Within r²SCAN+rVV10, tris(cyclopentadienyl)lanthanum adsorbed on amorphous Si3N4 with 4.3 NH2 and 4.3 NH per nm² (1.16 nm² cell) (remark: one patch of a glass that a learned potential made; the slab has a lower form) is found to have a d(La_ads–N_surf), shortest of 2.73 Å, a maximum La-C bond elongation upon adsorption of 3 % and a net Bader charge of the adsorbed molecule of -0.05 e.